DFT results

Crystal, Space group, Case, Functional, Remark, Result
Al₇AuCa₂, P-4m2, -, OFR2, doubtful, average DOS within approximately ±0.2 eV of the Fermi level 0.180 states/eV per atom
AlAsGa₃N₃, Pm, -, r2SCAN, -, average DOS within approximately ±0.2 eV of the Fermi level 0.067 states/eV per atom
dhcp Pd, -, +0.8% axial strain in the [11-20] direction, HSE12s, -, "average DOS within approximately ±0.2 eV of the Fermi level 1.094 states/eV per atom; average electron speed at the Fermi level 4.132 10⁵ m/s; E_strain -16.71 meV per atom; σ (uniaxial, tension positive) -4.867 GPa"
Al₄Mo₃Rh, Cmmm, using the Ru₃RhAl₄ cell parameters, PBEsol, -, average DOS within approximately ±0.2 eV of the Fermi level 0.678 states/eV per atom